Q: What does r2SCAN give for zinc- and titanium-codoped wurtzite AlN, with 4.17% and 4.17% of cation sites occupied, respectively (stress-free, one quasi-random Al44Zn2Ti2N48 cell, single domain) (remark: not checked against measurements)?
A: The piezoelectric stress coefficient e33 is 1.49 C/m², the piezoelectric stress coefficient e31 is -0.55 C/m², the piezoelectric stress coefficient e15 is -0.27 C/m² and the effective e31 of a clamped film is -1.01 C/m².

Q: What does r2SCAN+rVV10 give for initially bare Cu(100), after adsorbing 23.7 O per nm² (1.01 nm² cell) (remark: a rebuilt layer, which a real surface needn't reach; from a provisional projection; its electronic state is in doubt; r2SCAN+rVV10's magnetism here may be an artefact)?
A: The ICOHP_avg(O–Cu) for introduced O bound to 4 Cu (the highest of them more than 0.6 Å above that O) is -2.42 eV and the avg. O-Cu ICOBI bond order (added O bonded to 4 Cu, ≥1 of them over 0.6 Å above it) is 0.29.

Q: What does ωB97M-V/SMD//B3LYP-D4 give for TS1 (Ga(OH)₂(H₂O)-PH₂ + HF, Ga–P cleavage, GaP cluster model, aq.) (no further explicit waters, etchant at 1 mol/L, a path on which the metal first binds the new group; at this point: Ga-F forms and H transfer)?
A: The Ga–P(leaving group) Wiberg bond index is 0.96, the intrinsic atomic orbital (IAO) charge on the Ga center is 1.12 e, the IAO atomic charge on the departing P atom is -0.20 e and the Wiberg bond order of the Ga–F bond being formed is 0.16.

Q: What does ωB97M-V//ωB97X-D3(BJ) give for the unimolecular decomposition of the free SiH₂Br₂ cation to H + SiHBr₂⁺ (remark: not checked against measurements)?
A: The energy change on dissociation at 0 K is 1.06 eV.

Q: What does r2SCAN+rVV10 give for Al-doped polar orthorhombic Hf₀.₅Zr₀.₅O₂ (Pca2₁) with Al on 6.25% of cation sites and charge-compensating vacancies on 1.56% of O sites ((001) film at -2% biaxial strain, one quasi-random Hf15Zr15Al2O63 cell, uniform polarization reversal with the polar and spacer layers swapping roles)?
A: The volume per cation at the transition state is 32.30 Å3 and the calculated energy band gap (at the transition state) is 4.0 eV.

Q: What does r2SCAN+rVV10 give for (001)-oriented polar orthorhombic Hf₀.₅Zr₀.₅O₂ (space group Pca2_1) between short-circuited titanium-terminated TiN(111) electrodes (8 cation planes thick, ordered alloy, rock-salt TiN strained to fit the film, abrupt single-domain model, polarization counted from cubic fluorite, with 1 O added for each outermost cation at its top interface, polarized toward the top interface) (remark: not checked against measurements; a band edge is near the Fermi level in r2SCAN+rVV10, so carriers may spill into the film)?
A: The electric field across the film thickness (negative when opposing the polarisation) is -3.4 MV/cm.

Task: estimate the PBEsol result for chlorine atoms randomly occupying carbon lattice sites in TiC in No. 225 (12.0 per 100 lattice sites, or 24% of the C sites).
Answer: crystallographic density D_x 4.86 g/cc and (V − V_perfect)/V_perfect at equal number of lattice sites (uncertainty ≥ 0.5 pp) 12.9 %

Q: What does ωB97M-V//ωB97X-D3(BJ) give for gaseous AgMe (name: methylsilver)?
A: The C 2p character of the vertically ionized orbital is 58 %, the Ag 5s character of the vertically ionized orbital is 26 %, the Ag 4d character of the vertically ionized orbital is 9 % and the RMS radius of the orbital vacated by vertical ionization is 1.6 Å.